DFT results

compound	symmetry	system	method	remark	result
clean ruthenium (0001) surface	-	ethanol adsorbed, 1.01 nm² supercell	transition-state theory on r2SCAN+rVV10	-	Arrhenius Ea for molecular desorption at 250 °C 0.93 eV; base-10 logarithm of the Arrhenius A factor for non-dissociative desorption in s⁻¹ at 250 °C 16.4; log10 k_des (k_des in s⁻¹) for desorption of the intact molecule at 150 °C 5.4; log10 k_des (k_des in s⁻¹) for desorption of the intact molecule at 250 °C 7.5; log10 k_des (k_des in s⁻¹) for desorption of the intact molecule at 350 °C 8.9; log10 k_des (k_des in s⁻¹) for desorption of the intact molecule at 450 °C 9.9
the gas-phase reaction Cu(dmap)2 → Cu(CH3N(CH2)CH2CH(CH3)O) + Hdmap	-	Hdmap: 1-dimethylamino-2-propanol, dmap: 1-dimethylamino-2-propoxide	r2SCAN+rVV10//PBE0-D3(BJ)	not checked against measurements	ΔH_298K of reaction 226.8 kJ mol⁻¹
Cu	Fm-3m, No. 225	freestanding 0.72-nm-thick (100)-oriented thin film, 4-monolayer film, J ∥ [001], 300 K	RPBE on rescaled r2SCAN geometries	not checked against measurements	ballistic Landauer conductance per width 9.86 G₀/nm; conductance per unit cross-section in the ballistic limit 1.04 ×10¹⁵ S/m²; per-area ballistic conductance ratio (G/A)/(G/A)_bulk 0.990; ratio of electrical conductivity to that of the bulk for a common constant relaxation time 0.919
amorphous InGaZnO4 (cooled at 270 K/ps)	-	O atom (bonded to 2 In and 2 Zn; 3.71 Å from the defect) at an O vacancy holding one H (charge -1; as H on metal; the missing O was bonded to 1 In, 1 Ga and 1 Zn; nearest metals Zn at 1.6 Å, In at 2.0 Å, Ga at 2.5 Å, Zn at 3.1 Å and Zn at 3.5 Å)	HSE06 on r2SCAN geometries	such values missed their lab check; a learned potential made the glass; it may ionize in a larger cell; metals trap two of the electrons, and in HSE06 such forms are almost never as stable as charge +1; includes a lasting rearrangement of the glass	¹⁷O quadrupolar coupling constant C_Q -2.89 MHz